First-principles data

At the r²SCAN+rVV10 level, the reaction C4H7O2* + H* → nPrCOOH at a full inhibitor layer of butanoic acid (bound by nPrCOOH + OH* → C4H7O2* + H2O; 5.0 per nm²) on a-HfO2 (6.7 OH/nm²) (1.19 nm² supercell) (remark: one patch of a glass that a learned potential made) shows a Bader charge of the reacting H atom at the transition state of 0.65 e.

At the r²SCAN+rVV10 level, the reaction O-H* + TiCl4 → O-TiCl3* + HCl at a full inhibitor layer of butanethiol (bound by BuSH + OH* → C4H9S* + H2O; 2.7 per nm²), less one molecule per cell, on amorphous TiO2 with 4.1 OH per nm² (1.46 nm² cell) (remark: an unconfirmed saddle; one patch of a glass that a learned potential made) shows a Bader charge of the reacting H atom at the transition state of 0.45 e, a Bader charge of the reacting Ti atom at the transition state of 2.08 e and a Bader charge of the reacting Cl atom at the transition state of -0.49 e.

According to r²SCAN+rVV10, the reaction O-H* + AlMe2(OiPr) → O-AlMe2* + iPrOH (AlMe2(OiPr) = isopropoxodimethylaluminium) at a full inhibitor layer of aniline (bound by aniline + OH* → C6H6N* + H2O; 4.5 per nm²) on amorphous Al2O3 with 7.2 OH per nm² (1.11 nm² cell) (remark: one patch of a glass that a learned potential made; the slab has a lower form) has a Bader charge of the reacting H atom at the transition state of 0.63 e and a Bader charge of the reacting Al atom at the transition state of 2.47 e.

At the r²SCAN+rVV10 level, the reaction OctPO3H2 → C8H18O3P* + H* (by O-H scission; OctPO3H2 = octylphosphonic acid) on bare Ru(0001) (1.57 nm² cell) (remark: crowded by its periodic images) shows a Bader charge of the reacting H atom at the transition state of 0.27 e.

At the r²SCAN+rVV10 level, the reaction O-H* + AlCl3 → O-AlCl2* + HCl at a full inhibitor layer of (dimethylamino)trimethylsilane (bound by SiMe3(NMe2) + H* → SiC3H9* + C2H7N; 2.8 per nm²), less one molecule per cell, on a-SiO2 (4.1 OH/nm²) (1.45 nm² supercell) (remark: one patch of a glass that a learned potential made; the slab has a lower form) shows a Bader charge of the reacting H atom at the transition state of 0.55 e, a Bader charge of the reacting Al atom at the transition state of 2.52 e and a Bader charge of the reacting Cl atom at the transition state of -0.67 e.

At the r²SCAN+rVV10 level, the reaction OH* + BuPO3H2 → O2P(OH)Bu* + H2O (BuPO3H2 = butylphosphonic acid) on Cu2O(100) with a bridging OH density of 5.6 nm⁻², as a model of the native oxide on Cu (1.43 nm² supercell) shows a Bader charge of the reacting H atom at the transition state of 0.65 e.

At the r²SCAN+rVV10 level, the reaction SiCl2(g) + H* → SiHCl2* (insertion in a surface bond) at a surface Si atom on 4H-SiC(0001):H (0.98 nm² surface cell) shows a Bader charge of the reacting H atom at the transition state of -0.77 e.

At the r²SCAN+rVV10 level, the reaction OH* + H* → H2O(g) (recombinative desorption) at two neighbouring top atoms (Ga-OH and Ga-H) on H/GaN(0001), with the reaction site excluded from the H coverage (θ_H = 0.75 ML, cell area 1.05 nm²) shows a Bader charge of the reacting H atom at the transition state of 0.31 e and a Bader charge of the reacting O atom at the transition state of -1.18 e.

At the r²SCAN+rVV10 level, the reaction N-H* + Hf(NMe2)4 → N-Hf(NMe2)3* + HNMe2 (Hf(NMe2)4 = tetrakis(dimethylamido)hafnium) at a full inhibitor layer of dichlorodimethylsilane (bound by SiMe2Cl2 + H* → SiC2H6Cl* + HCl; 2.6 per nm²) on NH2/NH-terminated amorphous Si3N4 (4.3 NH2/nm², 4.3 NH/nm²) (1.16 nm² supercell) (remark: one patch of a glass that a learned potential made; the slab has a lower form) shows a Bader charge of the reacting H atom at the transition state of 0.47 e and a Bader charge of the reacting Hf atom at the transition state of 2.42 e.

At the r²SCAN+rVV10 level, the reaction O-H* + HfCp2Me2 → O-Hf(C5H5)2Me* + CH4 (HfCp2Me2 = bis(cyclopentadienyl)dimethylhafnium) on TiN(111), with a full layer of O in the places of the next N, and H on one O in three (0.93 nm² cell) shows a Bader charge of the reacting H atom at the transition state of 0.44 e, a Bader charge of the reacting Hf atom at the transition state of 2.15 e and a Bader charge of the reacting C atom at the transition state of -0.56 e.

At the r²SCAN+rVV10 level, the reaction [C4H9O3P]H* + Ru(EtCp)2 → [C4H9O3P]Ru(EtCp)* + EtCpH (Ru(EtCp)2 = bis(ethylcyclopentadienyl)ruthenium) at a full inhibitor layer of butylphosphonic acid (bound by BuPO3H2 + OH* → PC4H10O3* + H2O; 1.4 per nm²) on amorphous WO3 with 4.1 OH/nm² (model of the native oxide on W) (1.46 nm² supercell) (remark: may be too low, as electrons probably enter the slab's coarsely sampled conduction band; one patch of a glass that a learned potential made) shows a Bader charge of the reacting H atom at the transition state of 0.42 e, a Bader charge of the reacting Ru atom at the transition state of 0.90 e and a Bader charge of the reacting C atom at the transition state of -0.18 e.

According to r²SCAN+rVV10, the reaction O-H* + O-SiH2(NEt2)* → (O)2SiH2* + HNEt2 (later ligand exchange; following O-H* + SiH2(NEt2)2 → O-SiH2(NEt2)* + HNEt2; the grafted Si is bonded to one O of the surface) on amorphous InGaZnO4 with 6.9 OH per nm² (1.16 nm² cell) (remark: one patch of a glass that a learned potential made) has a Bader charge of the reacting H atom at the transition state of 0.46 e, a Bader charge of the reacting Si atom at the transition state of 3.04 e and a Bader charge of the reacting N atom at the transition state of -1.27 e.

According to r²SCAN+rVV10, the reaction O-H* + ZrCp(NMe2)3 → O-Zr(C5H5)(NMe2)2* + HNMe2 (first ligand exchange) on hydroxylated monoclinic ZrO2(001), with 7.5 bridging OH per nm² (1.07 nm² cell) has a Bader charge of the reacting H atom at the transition state of 0.56 e, a Bader charge of the reacting Zr atom at the transition state of 2.38 e and a Bader charge of the reacting N atom at the transition state of -1.21 e.

According to r²SCAN+rVV10, the reaction O-H* + InMe3 → O-InMe2* + CH4 (first ligand exchange) on hydroxylated wurtzite ZnO(0001) with 5.6×10¹⁴ cm⁻² bridging OH groups (1.08 nm² surface cell) (remark: the polar slab has an unscreened field) has a Bader charge of the reacting H atom at the transition state of 0.53 e, a Bader charge of the reacting In atom at the transition state of 1.47 e and a Bader charge of the reacting C atom at the transition state of -0.41 e.

According to r²SCAN+rVV10, the reaction [C4H10O3P]H* + MoO2Cl2 → [C4H10O3P]MoOCl2(OH)* at a full inhibitor layer of butylphosphonic acid (bound by BuPO3H2 → PC4H10O3* + ½ H2; 5.4 per nm²) on pristine W(110) (1.48 nm² supercell) has a Bader charge of the reacting H atom at the transition state of 0.61 e and a Bader charge of the reacting Mo atom at the transition state of 2.21 e.

According to r²SCAN+rVV10, the reaction N-H* + SnCl4 → N-SnCl3* + HCl on a-Si2N2O with NH2, OH and NH surface densities of 1.7, 3.4 and 3.4 nm⁻² (1.18 nm² supercell) (remark: one patch of a glass that a learned potential made; the slab has a lower form) has a Bader charge of the reacting H atom at the transition state of 0.51 e, a Bader charge of the reacting Sn atom at the transition state of 2.16 e and a Bader charge of the reacting Cl atom at the transition state of -0.65 e.